compound  symmetry  functional  remark  result
triclinic MnNb4O12  P1  r²SCAN+U  -  energy separation to the next valence band of the same spin 0.04 eV
monoclinic Ag2Mo2O5(SeO3)2  C2/c  r2SCAN  -  silver 4d occupation number per atom 9.9; band center ε_4d − E_VBM of occupied Ag states -1.14 eV; molybdenum 4d occupation number per atom 3.4; band center ε_4d − E_VBM of occupied Mo states -4.98 eV; selenium 4p occupation number per atom 2.1; band center ε_4p − E_VBM of occupied Se states -5.49 eV
ZrNF  R-3m  r2SCAN  -  pressure derivative of the band gap 3.8 meV/GPa; computed band-gap deformation potential dE_g/d ln V -0.70 eV; computed rate of change of the minimum vertical gap with the natural logarithm of volume -0.70 eV; bulk modulus 182 GPa
SrMoON2  P1  r2SCAN  -  average Sr Bader charge 1.59 e; average Mo Bader charge 2.39 e; average O Bader charge -1.28 e; average N Bader charge -1.35 e
trigonal Mn4B2S6O25  P-3  r²SCAN+U  -  stiffness coefficient c11 99.6 GPa; stiffness coefficient c12 20.1 GPa; stiffness coefficient c13 41.8 GPa; stiffness coefficient c33 96.9 GPa; stiffness coefficient c44 31.6 GPa; stiffness coefficient c14 0.8 GPa
Mg2Pd3As2  C2/m  r2SCAN  -  formation enthalpy -0.56 eV per atom
Ba3Zn3Ga2  Cmcm  r2SCAN  -  unscreened plasma frequency 2.71 eV; square root of the mean-square Fermi velocity 3.61 ×10⁵ m/s; ρ0 × λ 27.1 ×10⁻¹⁶ Ω m²; min. plasma freq. 1.70 eV; maximum plasma energy ħω_p 3.45 eV; product of resistivity and electron mean free path along the most favourable axis 15.3 ×10⁻¹⁶ Ω m²
monoclinic Rb3SrPu2O9  Cm  r²SCAN+U  -  saturation magnetic polarisation Js 0.046 T
orthorhombic SrPtO3  Cmcm  r²SCAN shifted to the HSE06 gap  -  long-wavelength limit of the optical refractive index n∞ 2.41; ε_inf 5.79; refractive index at a wavelength of 589 nm 2.53; long-wavelength birefringence 0.272; refractive-index anisotropy at 589 nm 0.358; V-number 13
tetragonal AgAu5Ga  P4/mmm  r2SCAN  metallic, and in good metals electrons carry most of the heat  electronic heat conductivity λe at 300 K by the Wiedemann–Franz–Lorenz law 96 W m-1 K-1; B/G 6.77; compressional wave velocity 3.16 km s⁻¹; transverse sound velocity 1.11 km s⁻¹; average elastic wave velocity vm 1.26 km s⁻¹; Debye temperature 143 K; κL,min 0.44 W m-1 K-1
hexagonal MgTi4InC2  P-6m2  r2SCAN  -  ρλ product along the least favorable axis 66.2 ×10⁻¹⁶ Ω m²
monoclinic Mg8Ir2Cu  C2/m  r2SCAN  -  iridium 5d occupation number per atom 8.8; EF-referenced center of mass of the occupied Ir 5d partial DOS -2.22 eV; copper 3d occupation number per atom 9.9; EF-referenced center of mass of the occupied Cu 3d partial DOS -3.03 eV
cubic Cr2GeS4  Fd-3m  r2SCAN  -  V/N 19.4 Å³/atom
monoclinic Cu2ZnGeTe3S  Cm  r²SCAN+rVV10  -  average Bader volume per Cu atom 15.8 Å^3; average Bader volume per Zn atom 16.1 Å^3; average Bader volume per Ge atom 19.1 Å^3; average Bader volume per Te atom 34.6 Å^3; average Bader volume per S atom 24.7 Å^3
cubic Rb2LiLuBr6  Fm-3m  HSE06  -  computed band gap Eg 5.56 eV
orthorhombic K2PrCl5  Pnma  HSE06  4f levels left out  computed smallest direct band-gap energy Eg,dir 6.09 eV